Relaxed structures from a DFT study of these cases:
- (2,4-dimethylpentadienyl)(ethylcyclopentadienyl)ruthenium adsorbed on a full inhibitor layer of aniline (bound by aniline → C6H6N* + ½ H2; 5.4 per nm²) on bare Cu(111)
- the reaction Ru(EtCp)(dmpd) → Ru(dmpd)* + EtCp* (Ru(EtCp)(dmpd) = (2,4-dimethylpentadienyl)(ethylcyclopentadienyl)ruthenium) at a full inhibitor layer of aniline (bound by aniline → C6H6N* + ½ H2; 5.4 per nm²) on bare Cu(111)
- the reaction [C6H6N]* + Ru(EtCp)(dmpd) → dmpd* + [C6H6N]Ru(EtCp) (Ru(EtCp)(dmpd) = (2,4-dimethylpentadienyl)(ethylcyclopentadienyl)ruthenium) at a full inhibitor layer of aniline (bound by aniline → C6H6N* + ½ H2; 5.4 per nm²) on bare Cu(111)
- (2,4-dimethylpentadienyl)(ethylcyclopentadienyl)ruthenium adsorbed on a full inhibitor layer of aniline (bound by aniline → C6H6N* + ½ H2; 5.4 per nm²), less one molecule per cell, on bare Cu(111)
- the reaction Ru(EtCp)(dmpd) → C14H19Ru* + H* (by C-H scission; Ru(EtCp)(dmpd) = (2,4-dimethylpentadienyl)(ethylcyclopentadienyl)ruthenium) at a full inhibitor layer of aniline (bound by aniline → C6H6N* + ½ H2; 5.4 per nm²), less one molecule per cell, on bare Cu(111)
- the reaction [C6H6N]* + Ru(EtCp)(dmpd) → dmpd* + [C6H6N]Ru(EtCp) (Ru(EtCp)(dmpd) = (2,4-dimethylpentadienyl)(ethylcyclopentadienyl)ruthenium) at a full inhibitor layer of aniline (bound by aniline → C6H6N* + ½ H2; 5.4 per nm²), less one molecule per cell, on bare Cu(111)

They can include metastable forms and reference structures, such as a clean host or a free molecule. Learned potentials proposed many of the starting structures, and made any amorphous part.

A molecule (C13H15NRu), relaxed in r2SCAN+rVV10:
30
C13H15NRu
N -1.084 1.344 -1.594
C -0.411 0.323 -2.212
C -0.921 -0.591 -3.173
C -0.174 -1.681 -3.545
C 1.085 -1.943 -2.967
C 1.608 -1.07 -2.043
C 0.888 0.078 -1.664
H -2.013 1.527 -1.957
H -1.904 -0.417 -3.598
H -0.569 -2.367 -4.285
H 1.642 -2.821 -3.269
H 2.593 -1.239 -1.624
H 1.391 0.902 -1.153
Ru -0.597 0.32 0.057
C -1.783 0.688 1.786
C -0.4 0.554 2.177
C 0.401 1.615 2.859
C 1.897 1.549 2.578
C 0.029 -0.769 1.847
C -1.04 -1.424 1.175
C -2.175 -0.528 1.148
H -2.396 1.562 1.946
H 0.007 2.591 2.561
H 0.228 1.534 3.939
H 2.419 2.37 3.071
H 2.09 1.615 1.505
H 2.331 0.616 2.941
H 1.018 -1.17 1.998
H -1.012 -2.42 0.76
H -3.148 -0.753 0.737
